DFT results

| formula | functional | result |
|---|---|---|
| S substituted for one N atom 4.8 Å below the N-terminated ε-TaN(10-11) surface | rev-vdW-DF2 | Δz of S from the topmost clean-surface atoms (positive outward) -4.78 Å; S off-centering distance 0.10 Å; closest sulfur–tantalum contact distance 2.23 Å; Bader net atomic charge Q(S) -1.21 e; max. host atom displacement 0.27 Å |
| S incorporated at one Si lattice site in the surface plane of CoSi2(110) with mixed Co–Si termination | rev-vdW-DF2 | Δz of S from the topmost clean-surface atoms (positive outward) 0.26 Å; S off-centering distance 0.40 Å; closest sulfur–cobalt contact distance 2.33 Å; closest sulfur–silicon contact distance 2.43 Å; Bader net atomic charge Q(S) -0.68 e; max. host atom displacement 0.17 Å |